{"formula": "3C-SiC", "sg": "F-43m", "case": "C on Si's site next to O on C's site, 3C polytype, charge +2, C3v symmetry", "xc": "DFT-r2SCAN", "mean distance from C to 3 C neighbours (for the defect's C) [Å]": 1.526, "mean distance from O to 3 Si neighbours (for the defect's O) [Å]": 1.844, "net spin moment [μB]": 0}
{"formula": "diffusion of Al along the boundary of a Σ7 (321)[-111] symmetric tilt bicrystal of fcc Ir", "xc": "DFT-r2SCAN", "remark": "this method missed its lab check", "energy of the substitutional Al above the most stable state of Al there [eV]": 0.00, "energy of the pair of substitutional Al and a vacancy on Ir sites above the most stable state of Al there [eV]": 1.19, "energy of the Al interstitial or interstitialcy above the most stable state of Al there [eV]": 1.06}
{"formula": "OH-terminated amorphous InGaZnO₄ (6.9 OH nm⁻²)", "case": "band of the twist of SiH2 bonded to two O (mixed with the bend of OH bonded to two Zn; one mode per cell) at the reacting site after the step O-H* + O-SiH2(NHtBu)* → (O)2SiH2* + tBuNH2 (earlier: SiH2(NHtBu)2 binds at O-H and loses NHtBu as tBuNH2), lateral cell size 1.2 nm²", "xc": "DFT-PBEsol", "remark": "not checked against measurements; one small patch, and a learned potential made the glass; the product may have lower forms; rough, from few k-points", "infrared intensity (per cell, summed over both in-plane directions) [km/mol]": 22}
{"formula": "GaN", "case": "manganese-magnesium pair (Mn_Ga–Mg_Ga), charge +1, spin 1, about Cs symmetry, nucleus: Ga with 4 N at 1.93 to 2.02 Å, 3.2 Å from the atom with the most spin, mean of 2 alike", "xc": "DFT-HSE06", "remark": "the isotropic part lacks core polarization", "principal ⁶⁹Ga hyperfine value (smallest in size) [MHz]": 25.3, "principal ⁶⁹Ga hyperfine value (middle in size) [MHz]": 25.5, "principal ⁶⁹Ga hyperfine value (largest in size) [MHz]": 31.4}
{"formula": "baddeleyite-type HfO₂", "case": "yttrium-tin pair (Y_Hf–Sn_Hf), charge +1, spin 1, about C1 symmetry, nucleus: Sn with 6 O at 2.00 to 2.13 Å, part of the defect, 4.52 Å from the atom with the most spin", "xc": "r2SCAN on HSE06 geometries", "remark": "the isotropic part lacks core polarization", "isotropic ¹¹⁹Sn hyperfine coupling a [MHz]": 47.4, "axial ¹¹⁹Sn hyperfine coupling b (A∥ = a + 2b) [MHz]": 2.32}
{"formula": "surface step AlH₃* + CuI* → AlH₃I* + Cu* on the Al/Cu-terminated (001) surface of η2-CuAl, indexed with b < c < a", "xc": "optB88-vdW//rev-vdW-DF2", "remark": "this method puts whole depositions too far uphill", "reaction energy (each species adsorbed separately) [eV]": 0.26}
{"formula": "ZnO", "case": "vacancy-gallium pair (V_Zn–Ga_Zn), lowest-energy structure taken separately for each charge", "xc": "DFT-HSE06", "remark": "not checked against measurements", "transition level above the valence band top at a hydrostatic volume change of -1.5% (+1/0) [eV]": 0.427, "transition level above the valence band top at a hydrostatic volume change of +1.5% (+1/0) [eV]": 0.515, "transition level above the valence band top at -2% biaxial strain in the (001) plane (+1/0) [eV]": 0.408, "transition level above the valence band top at +2% biaxial strain in the (001) plane (+1/0) [eV]": 0.541, "transition level above the valence band top at -1% strain under uniaxial stress along [100] in the most favourable orientation (+1/0) [eV]": 0.445, "transition level above the valence band top at +1% strain under uniaxial stress along [100] in the most favourable orientation (+1/0) [eV]": 0.467}
{"formula": "amorphous phase of In-Ga-Zn-O with 2:3:1 cation stoichiometry", "case": "O atom (neighbours Zn at 1.96 Å (which has 4 O), In at 2.02 Å (4 O), In at 2.08 Å (5 O)), non-defective cell, melt-quench realization 7, spectrum broadened by 1 eV, photon energies calibrated using the experimental ZnO peak", "xc": "r2SCAN with half a core hole", "remark": "not checked against measurements; a learned potential made the glass", "peak cross-section of the O K-edge absorption (1st of 5 peaks) [Mb]": 0.89, "peak cross-section of the O K-edge absorption (2nd of 5 peaks) [Mb]": 0.85, "peak cross-section of the O K-edge absorption (3rd of 5 peaks) [Mb]": 0.94, "peak cross-section of the O K-edge absorption (4th of 5 peaks) [Mb]": 0.72, "peak cross-section of the O K-edge absorption (5th of 5 peaks) [Mb]": 0.44}